Calculated properties

Q: What does r²SCAN give for hydrogen interstitial near the heterointerface of an amorphous HfO₂ film on amorphous SiO₂ (0.8 Å deep in the amorphous SiO₂ measured from interface #1, number of bonds: 1 to O for charge +1 e, 1 to Hf for charge -1 e) (remark: one site in one model; shallow levels aren't counted; includes a wider rearrangement of the stack)?
A: The most stable defect charge state with the Fermi energy at the amorphous HfO₂ valence-band edge is 1 e and the stable charge state with the Fermi level at the conduction band minimum of a-HfO₂ is -1 e.

Task: estimate the DD-PBE0 result for N_O in amorphous In-Ga-Zn-O (In:Ga:Zn = 2:1:2) (original site bonds O–Ga 1.80 Å, O–Zn 1.96 Å, O–In 2.10 Å, E_F = E_CBM, chemical potentials from ½N₂ and ½O₂) (remark: a learned potential made the glass; not checked against measurements, and a related check on crystals missed; one site in one model).
Answer: energy required to form the defect in charge state +1 6.30 eV and energy required to form the defect in charge state -1 3.87 eV

Q: What does ωB97M-V/SMD//B3LYP-D4 give for the wet-etch reaction in which HF₂⁻(aq) breaks the Si-Si bond of silicon native oxide modeled as a SiH(OSiH₃)₂-SiH₃ cluster (associative attack at 1 molar etchant, with 3 more water molecules included explicitly) (remark: this method missed its lab check; no saddle was found, so a constrained structure stands in for it)?
A: The ΔG‡(TS1) vs. separated reactants (Si–F formation + H transfer, 25 °C) is 54.9 kJ/mol and the free energy of the second transition state (Si–Si bond breaking) with respect to the isolated reactants at 25 °C is 53.2 kJ/mol.

Task: estimate the PBE0-D3(BJ)//ωB97X-D3(BJ) result for the gas-phase electron-impact dissociative ionization LuCl₂ + e⁻ → Cl⁺ + LuCl + 2e⁻ (remark: not checked against measurements).
Answer: reaction threshold energy from thermochemistry at 0 K 17.52 eV

Task: estimate the r²SCAN with semicore states result for an In atom (bonded to 6 O at 2.14 to 2.26 Å) (the lower in coupling of 2 such) in amorphous indium gallium zinc oxide with an atomic ratio of In:Ga:Zn = 2:1:1 (quenched, defect-free, sample ID 3) (remark: such values missed their lab check, which had only other elements; a learned potential made the glass).
Answer: indium-115 quadrupolar coupling C_Q -142 MHz

Task: estimate the detailed balance with unit sticking on RPBE//rev-vdW-DF2 result for cyclo-C(CH₂CH₃)CH₂CH₂CHCHCH_ads at the Mo(321) surface (remark: the same calculation in rev-vdW-DF2 missed its lab check on binding energies).
Answer: log₁₀ of the desorption rate coefficient in s⁻¹ at 200 °C 6.3, log₁₀ of the desorption rate coefficient in s⁻¹ at 300 °C 8.5 and log₁₀ of the desorption rate coefficient in s⁻¹ at 400 °C 10.0

Task: estimate the r²SCAN+rVV10//PBE0-D3(BJ) result for the gas-phase reaction BH2Br → BH2 + Br (remark: not checked against measurements).
Answer: ΔH_298K of reaction 439.0 kJ/mol

Task: estimate the r²SCAN + Boltzmann transport with a constant relaxation time result for Zr₂Be₁₇ [#166] (relaxed using the r2SCAN functional) (remark: this method missed its lab check on Hall coefficients for a constant mean free path).
Answer: ordinary Hall coefficient for B ∥ a and ω_cτ ≪ 1 at 295 K (R_H < 0 for electrons) 1.82 ×10⁻¹⁰ m³/C, low-field ordinary Hall coeff. (295 K, B ∥ c, n-type negative) 1.20 ×10⁻¹⁰ m³/C and ordinary Hall coefficient R_0 in the weak-field limit at 295 K, averaged over directions (negative for electron-like carriers) 1.62 ×10⁻¹⁰ m³/C

Task: estimate the r²SCAN result for an unsupported nanowire of diameter 0.96 nm with its axis along [100], made of titanium nitride [#225] (32 atoms per unit cell, composition Ti₁₆N₁₆) (remark: magnetic here, unlike the bulk, perhaps spuriously; its moments gain little, and may vanish with more k-points).
Answer: maximum atomic magnetic moment 0.26 μ_B, lowest site magnetic moment (largest moment taken as positive) -0.02 μ_B and net magnetic moment per 32-atom cell (sum of atomic moments) 1.25 μ_B

Task: estimate the HSE result for O-vacancy defect in a-In-Ga-Zn-O of metal composition In:Ga:Zn = 4:1:1 (atomic) (avg. over sites) (remark: a learned potential made the glass; not checked against measurements; the RPA puts such levels lower in energy; leaves out sites that trap nothing, so probably too deep for the whole film; some of its traps are shallow in r2SCAN, and may ionise in a larger cell).
Answer: (2+/0) charge transition level below the CBM -0.41 eV, energy separation E_C − E_T for the +2/0 transition, each charge state having made any downhill hop -0.63 eV and +2/0 charge transition level below the conduction-band edge, without any site change between charge states -0.23 eV

Q: What does PBEsol at r²SCAN's lattice give for the phosphorus-oxygen pair (P_Si–Oᵢ) in quartz (silica) [#154] (charge +1, C1 symmetry, local vibrational mode: the highest of 2, shared by the defect's P and O, in a phonon gap) (remark: its lab check passed, but had no case like this)?
A: The wave number within the harmonic approximation is 988 1/cm.

Q: What does r²SCAN with HSE06 band edges give for titanium at the yttrium position in cubic yttrium oxide [#206] (lattice site of multiplicity 8 and Wyckoff letter a, bonded to 6 O, bond lengths averaging 2.28 Å) (remark: the carriers may be the host's own; a charge may not be stable; a further charge may be stable; this method missed its lab check)?
A: The minimum stable charge state is -1 e.

Q: What does DFT-LDA give for polar o-Hf₀.₅Zr₀.₅O₂ co-doped on the cation sublattice with Ge (6.25%) and Ti (6.25%) (σ = 0, single SQS configuration, Hf₁₄Zr₁₄Ge₂Ti₂O₆₄)?
A: The one third of the trace of the static dielectric tensor at fixed strain is 26.4, the static dielectric tensor component ε_11 at fixed strain, with 1 along the long axis a is 20.9, the κ along b (static, fixed strain) is 29.2 and the static k value along the polar c axis at fixed strain is 29.2.

Q: What does LC-ωPBE-D3(BJ)/SMD//B3LYP-D4 give for the aqueous cleavage of the Si-H bond of SiH(SiH3)2-H (a cluster model of silicon) by water (3 further explicit waters, in pure water, associative path) (remark: this method missed its lab check)?
A: The ΔG‡(25 °C, largest rise from reactants or any earlier minimum) is 125.9 kJ/mol and the log10 of the reaction rate per bond in 1/s from the Eyring equation for pure water at 25 °C is -9.3.

Q: What does HSE give for interstitial O in amorphous Ga2O3 (mean over 5 sites with 4 Ga around the defect's anion, Fermi level at the conduction band minimum, against ½O2) (remark: a learned potential made the glass; not checked against measurements, and a related check on crystals missed)?
A: The energy required to form the defect in charge state -2 is -2.17 eV.

Q: What does r²SCAN + T-matrix and Boltzmann transport give for Be on B's site in cubic BAs [F-43m] (charge -1, no free-carrier scattering, 1e20 defects/cm³) (remark: this method missed its lab check on dopants that give free carriers)?
A: The mean phonon-defect scattering rate τ⁻¹ at 1.5 THz from the mass perturbation V_M alone is 0.00013 ns⁻¹, the mean phonon-defect scattering rate τ⁻¹ at 2 THz from the mass perturbation V_M alone is 0.00041 ns⁻¹, the mean phonon-defect scattering rate τ⁻¹ at 3 THz from the mass perturbation V_M alone is 0.0023 ns⁻¹, the mean phonon-defect scattering rate τ⁻¹ at 4 THz from the mass perturbation V_M alone is 0.010 ns⁻¹, the mean phonon-defect scattering rate τ⁻¹ at 6 THz from the mass perturbation V_M alone is 0.034 ns⁻¹ and the mean phonon-defect scattering rate τ⁻¹ at 8 THz from the mass perturbation V_M alone is 0.0070 ns⁻¹.

Task: estimate the r²SCAN+rVV10 result for a vacuum-separated HfO₂ (110) slab containing 8 cation layers and constructed from the monoclinic structure (space group P21/c) (clean surface) (remark: not checked against measurements).
Answer: mean cation Bader charge Q_B in cation layer 1 from the surface, averaged over the upper and lower faces 2.58 e, mean cation Bader charge Q_B in cation layer 2 from the surface, averaged over the upper and lower faces 2.63 e, mean cation Bader charge Q_B in cation layer 3 from the surface, averaged over the upper and lower faces 2.65 e and mean cation Bader charge Q_B in cation layer 4 from the surface, averaged over the upper and lower faces 2.65 e

Q: What does r²SCAN with HSE06 band edges give for Al on Si's site in GeSi3 [P-4m2] (an ordered alloy, on the 2g site with 2 Si + 2 Ge neighbours at a mean 2.38 Å, with the pure elements as reservoirs) (remark: not checked against measurements)?
A: The formation energy (E_F = E_g/2) is 0.56 eV and the q minimizing the formation energy E_f(q) at E_F = E_g/2 above the VBM is -1 e.

Q: What does r²SCAN give for oxygen interstitial (O_i) in amorphous Ga-Zn oxide with Ga:Zn = 1:5 (at a site where it rests at charge 0 as a peroxide ion, with O bonded to Zn at 2.01 Å, Zn at 2.05 Å, Zn at 2.08 Å, and O bonded to Zn at 2.00 Å, Zn at 2.14 Å, Fermi level at the conduction band minimum, against ½O2) (remark: a learned potential made the glass; not checked against measurements, and a related check on crystals missed; one site in one model)?
A: The energy required to form the defect in charge state 0 is 0.51 eV.

Q: What does ωB97M-V//ωB97X-D3(BJ) give for the gas-phase dissociation SiMe3I → SiMe2I + CH3 (remark: not checked against measurements)?
A: The energy required to break the bond at T = 0 K is 3.96 eV.

Task: estimate the transition-state theory on rev-vdW-DF2//r²SCAN+rVV10 result for the reaction Hf(NMe2)4 → C8H23HfN4* + H* (by C-H scission; Hf(NMe2)4 = tetrakis(dimethylamido)hafnium) at a full inhibitor layer of trimethylamine (bound by NMe3 → C3H8N* + ½ H2; 3.2 per nm²), less one molecule per cell, on clean Ru(0001) (A = 1.57 nm², P = 10 Pa) (remark: not checked against measurements; assumes that the H is carried off; with estimated vibrations).
Answer: log10 of the site-normalized net reaction rate in s⁻¹ at 150 °C, with competing channels neglected -4.2, log10 of the site-normalized net reaction rate in s⁻¹ at 250 °C, with competing channels neglected -4.7 and log10 of the site-normalized net reaction rate in s⁻¹ at 350 °C, with competing channels neglected -5.0

Task: estimate the ωB97M-V/C-PCM//B3LYP-D4 result for the aqueous cleavage of the Si-N bond of SiF-NH at a corner of the cage Si4(NH)6, whose other corners bear H (a cluster model of silicon nitride) by OH⁻ (3 further explicit waters, etchant at 1 mol/L, associative path) (remark: this method missed its lab check; the change with temperature is unreliable; ωB97M-V's Si-N barriers are far below those from measured etch rates).
Answer: base-10 logarithm of the per-bond Eyring rate in s⁻¹ at 80 °C and an etchant concentration of 1 mol L⁻¹ 3.6

Task: estimate the r²SCAN + defect scattering theory result for silicon at the zirconium position in zirconium trialuminide [#139] (ZrAl3 prototype, tI16) (remark: not checked against measurements).
Answer: Tr(Δρ_0)/(3c) (c → 0) 24.2 μΩ cm per at.%, residual resistivity increase per at.% of defects along [100], dilute limit 17.9 μΩ cm per at.% and dilute-limit defect resistivity per at.% for current along c 36.8 μΩ cm per at.%

Task: estimate the LAK on r²SCAN geometries result for an In atom (bonded to 5 O; 2.61 Å from the defect) at interstitial H (charge +1; as a hydroxyl; nearest metals Zn at 2.2 Å, Ga at 2.3 Å, In at 2.4 Å, In at 2.6 Å and Zn at 2.7 Å) in amorphous InGaZnO₄ (remark: such values missed their lab check, which had only other elements; a learned potential made the glass).
Answer: indium-115 quadrupolar coupling C_Q 170 MHz

Q: What does ωB97M-V//ωB97X-D3(BJ) give for gaseous Si(SiMe3)Cl (name: chloro(trimethylsilyl)silicon) (remark: not checked against measurements)?
A: The adiabatic ionization energy is 7.32 eV.

Q: What does rev-vdW-DF2 give for an ordered monolayer of the sulfonic acid C6H6O3S (R-SO3H → RSO3* + H*, R = phenyl, H* on a surface anion) on unmodified Cu₂O (111) surface (remark: not checked against measurements; a non-stoichiometric surface may be more stable; a small difference, which magnifies errors; at one density or more, not every molecule is bonded to the surface; at one density or more, protons moved, so the layer isn't quite the equation's product; at one density or more, includes a rearrangement of the surface)?
A: The reaction energy ΔE_r per molecule inserted into the monolayer (from 3.23 to 4.84 molecules/nm², negative if downhill) is -0.7 eV.

Task: estimate the r²SCAN with semicore states result for an O atom (bonded to 2 In, 1 Ga and 1 Zn at 1.88 to 2.35 Å) in amorphous In-Ga-Zn oxide (In:Ga:Zn = 2:2:1) (defect-free, quenched sample 2) (remark: such values missed their lab check; a learned potential made the glass).
Answer: ¹⁷O quadrupole coupling constant (C_Q) 2.82 MHz

Task: estimate the BEEF-vdW on rescaled rev-vdW-DF2 geometries result for platinum replacing one silicon atom 4.6 Å beneath the C54-phase TiSi₂(131) surface terminated by silicon and titanium (cell edges a₀ < b₀ < c₀) (remark: the same calculation in rev-vdW-DF2 missed its lab check on pure metals).
Answer: E_f(Pt_Si) with respect to solid Pt and Si 0.88 eV

Q: What does RPBE on r²SCAN geometries give for the recoil ejection of SiCl from the surface of Si(111) with an on-top H monolayer (one per top Si) in which Cl replaces H at an areal density of 2.6 nm⁻² (outward momentum normal to the surface imparted to the entire SiCl moiety, attached via 3 Si–Si bonds with its Si lying 2.08 Å beneath the topmost atom, 1.15 nm² simulation cell, 0 K) (remark: the same calculation in r2SCAN missed its lab check on differences between elements' cohesive energies)?
A: The energy cost of removing a neutral SiCl group with both fragment and surface held rigid is 5.34 eV.

Task: estimate the RPBE//r²SCAN+rVV10 result for the etch step (*GeCl)(*Si)2SiCl + HCl(g) → (*Si)2SiCl2 + *GeHCl (HCl breaking the Si-Ge dimer bond) on (2×1) Si₀.₅Ge₀.₅(100) with one chlorine atom chemisorbed on each atom of the surface dimers (attack on the 2.47 Å bond of Si, initial distances to Cl, Si, Si and Ge of 2.05, 2.34, 2.36 and 2.47 Å respectively, 1.22 nm² slab cell) (remark: not checked against measurements; one random arrangement of the alloy).
Answer: reactant adsorption energy (negative if bound) 0.04 eV and relative energy of the product (separated reactants = 0) 0.82 eV

Task: estimate the HSE result for As on Zr's site in monoclinic ZrO2 [P21/c] (charge -2, spin 1/2, about C1 symmetry, nucleus: O with 3 Zr at 2.06 to 2.16 Å, 2.97 Å from the atom with the most spin) (remark: this charge is never the stable one).
Answer: isotropic hyperfine interaction with the oxygen-17 nucleus -12.5 MHz, anisotropic part b of the ¹⁷O hyperfine interaction (A∥ = a_iso + 2b) -1.78 MHz, ¹⁷O nuclear quadrupole coupling e²Qq/h 0.92 MHz, quadrupolar asymmetry parameter η_Q 0.29, net spin within the atom's Voronoi cell 0.020 electrons and PAW-sphere s spin population of the atom 0.001 electrons

Task: estimate the RPBE + harmonic transition-state theory on rescaled r²SCAN geometries and vibrations result for interstitial phosphorus (Pᵢ) diffusion in nickel monoaluminide [#221] (remark: not checked against measurements; most of the impurity would be trapped at vacancies, so a measured diffusivity would be lower).
Answer: log₁₀[D(100 °C)/(m² s⁻¹)] -10.1, log₁₀[D(400 °C)/(m² s⁻¹)] -8.8, log₁₀[D(800 °C)/(m² s⁻¹)] -8.3, effective activation energy of diffusivity, −k_B d(ln D)/d(1/T), at 400 °C 0.19 eV and log10 of the diffusion pre-exponential factor D_0 (m²/s) at 400 °C -7.4